DFT results

amorphous Si3N4 with 4.3 NH2 and 4.3 NH per nm², carrying the product of Mo(PhEt)2 → Mo(PhEt)* + PhEt, reaction Mo(PhEt)* + H2 → Mo(H2)* + PhEt (with further changes of bonds, with the co-reactant's H-H bond parted), 1.16 nm² cell, gas at 10 Pa; transition-state theory on HSE06-D3(BJ)//r²SCAN+rVV10 (remark: not checked against measurements; its edge-sharing tetrahedra may be unusually reactive; one patch of a glass that a learned potential made; other bonds change too; the precursor's own reaction is doubtful; the slab has a lower form); Arrhenius activation energy of desorption of the gaseous product (250 °C): 0.52 eV; log10 of the rate constant of desorption of the gaseous product in s⁻¹ (250 °C): 12.4